DFT results

| Crystal | Space group | Functional | S-wave velocity of the polycrystalline material [km s⁻¹] | Elastic Debye temperature θD [K] |
|---|---|---|---|---|
| monoclinic MgAgScTe3 | Cm, No. 8 | HSE03 | 1.406 | 145.7 |
| CsKGeCl6 | F-43m | DFT (PBEsol) | 1.475 | 161.6 |